{"compound": "Mn3V2O8", "space_group": "Cmce", "method": "LDA+U, by the generalised Bloch theorem", "energy lowering from the most stable collinear to a spiral spin structure, calculated with generalised Bloch boundary conditions [meV per magnetic atom]": 0.0}
{"compound": "Mn2SiO6", "space_group": "Pnnm", "method": "LDA+U, by the generalised Bloch theorem", "energy lowering from the most stable collinear to a spiral spin structure, calculated with generalised Bloch boundary conditions [meV per magnetic atom]": 2.2, "spin-spiral wavelength λ (generalised Bloch theorem) [Å]": 9}
{"compound": "FeGeTe", "space_group": "No. 12", "method": "LDA, by the generalised Bloch theorem", "energy lowering from the most stable collinear to a spiral spin structure, calculated with generalised Bloch boundary conditions [meV per magnetic atom]": 6.3}
{"compound": "Mo8O21", "space_group": "R-3m", "method": "LDA+U, by the generalised Bloch theorem", "energy lowering from the most stable collinear to a spiral spin structure, calculated with generalised Bloch boundary conditions [meV per magnetic atom]": 14.8, "spin-spiral wavelength λ (generalised Bloch theorem) [Å]": 17}